Formula, Space group, Theory, Single-crystal elastic constant C44 [GPa], Poisson's ratio (Voigt–Reuss–Hill average), Longitudinal acoustic velocity (polycrystalline average) [km s⁻¹], Transverse elastic wave velocity in the polycrystal [km s⁻¹], Elastic-constant Debye temperature TD [K]
Sc3VRu4, No. 123, PET-OMat-S (machine-learned potential), 52.27, 0.315, 5.618, 2.922, 388.2